La3WN5 (space group I4/mcm) was studied in r2SCAN meta-GGA, where its electron density of states mass equals 2.8 m_e, its effective density of conduction states at 300 K equals 1.2e+20 per cm³, its distance to the next conduction band equals 0.54 eV, its hole mass equals 0.94 m_e, its hole density of states mass equals 3.7 m_e and its effective density of valence states at 300 K equals 1.8e+20 per cm³.
Within r2SCAN+rVV10, tetragonal Cs2RbH3 (space group I4/mmm, #139) is found to have an electron mass (in the ab plane) of 0.52 m_e and an electron mass (along c) of 0.58 m_e.